Simulation summary

formula & space group & case & method & principal ¹⁴N hyperfine value (smallest in size) [MHz] & principal ¹⁴N hyperfine value (middle in size) [MHz] & principal ¹⁴N hyperfine value (largest in size) [MHz] & core-polarization part of the isotropic ¹⁴N hyperfine coupling [MHz] \\
\hline
wurtzite AlN & P63mc & Li on Al's site, charge -1, spin 1/2, about C3v symmetry, nucleus: N with 4 Al at 1.89 to 1.91 Å, 2.88 Å from the atom with the most spin, mean of 3 alike & HSE06 hybrid DFT & 1.22 & 1.26 & 8.40 & -2.20 \\